Formula & Space group & Theory & Wavelength of the reflectance dip [nm] & R$_{min}$ at the reflectivity dip [%] \\
\hline
tetragonal Sn$_{3}$Ca$_{2}$ & P4/mbm & DFT (r2SCAN) & 470 & 45 \\
monoclinic PtK$_{3}$P$_{2}$ & C2/c & r²SCAN+rVV10 & 490 & 21 \\
tetragonal Cr$_{2}$YSi$_{2}$C & P4/mmm & DFT (r2SCAN) & 610 & 44 \\
orthorhombic Al$_{6}$Cu$_{6}$Y & Immm & DFT (r2SCAN) & 470 & 54 \\